Simulation summary

Calculations on the gas-phase ion-pair formation e⁻ + TeH(SMe) → TeH⁻ + SMe⁺ + e⁻ with PBE0-D3(BJ)//ωB97X-D3(BJ) (remark: not checked against measurements) yield a thermochemical onset at 0 K of 9.21 eV. Calculations on the gas-phase electron-impact dissociative ionization e + GeCl2(NH2)2 → GeCl2(NH2)⁺ + NH2 + 2e with CCSD(T)//ωB97X-D3(BJ) (remark: not checked against measurements) yield a thermochemical onset at 0 K of 11.34 eV. Calculations on the RuH(PF3)4 + H⁻ channel of DEA to gaseous RuH2(PF3)4 with r2SCAN-D4//ωB97X-D3(BJ) (remark: not checked against measurements) yield a thermochemical onset at 0 K of 2.43 eV. Calculations on the C2H3F + H⁻ channel of DEA to gaseous CH3CHF (parent molecule: 1-fluoroethyl radical) with CCSD(T)//ωB97X-D3(BJ) (remark: not checked against measurements) yield a thermochemical onset at 0 K of 0.78 eV. Calculations on the gas-phase dissociative electron attachment e⁻ + ZnMe(nBu) → ZnMe⁻ + nBu with B2GP-PLYP-D3(BJ)//ωB97X-D3(BJ) (remark: not checked against measurements) yield a thermochemical onset at 0 K of 2.11 eV. Calculations on the electron-attachment-induced fragmentation of vapor-phase B(SiCl3)Cl2 into B(SiCl3)Cl⁻ and neutral Cl with PBE0-D3(BJ)//ωB97X-D3(BJ) (remark: not checked against measurements; a ground state's spin is unsure) yield a thermochemical onset at 0 K of 3.12 eV. With PBE0-D3(BJ)//ωB97X-D3(BJ), we obtain for the gas-phase dissociative ionization e⁻ + InPhCl2 → InCl2 + Ph⁺ + 2 e⁻ (remark: not checked against measurements) a thermochemical onset at 0 K of 11.22 eV. Calculations on the gas-phase dissociative ionization e⁻ + LaCl2(OiPr) → LaCl2⁺ + OiPr + 2 e⁻ with r2SCAN-D4//ωB97X-D3(BJ) (remark: not checked against measurements) yield a thermochemical onset at 0 K of 10.75 eV. With r2SCAN-D4//ωB97X-D3(BJ), we obtain for the gas-phase dissociative ionization e⁻ + AsH(NHMe)2 → As(NHMe)2⁺ + H + 2 e⁻ (remark: not checked against measurements) a thermochemical onset at 0 K of 8.70 eV. Calculations on the gas-phase dissociative electron attachment e⁻ + 4-NCC6H4NH2 → C7H5N2 (SMILES N#Cc1ccc([NH])cc1) + H⁻ (parent molecule: 4-aminobenzonitrile) with CCSD(T)//ωB97X-D3(BJ) (remark: not checked against measurements) yield a thermochemical onset at 0 K of 3.25 eV. Calculations on the gas-phase dissociative ionization e⁻ + Zn(OEt)2 → Zn(OEt) + OEt⁺ (rearranged) + 2 e⁻ with B2GP-PLYP-D3(BJ)//ωB97X-D3(BJ) (remark: not checked against measurements) yield a thermochemical onset at 0 K of 9.85 eV. With PBE0-D3(BJ)//ωB97X-D3(BJ), we obtain for the gas-phase dissociative ionization e⁻ + ZrS → Zr + S⁺ + 2 e⁻ (remark: not checked against measurements; a ground state's spin is unsure; an atom's spin-orbit lowering may be too small) a thermochemical onset at 0 K of 16.17 eV.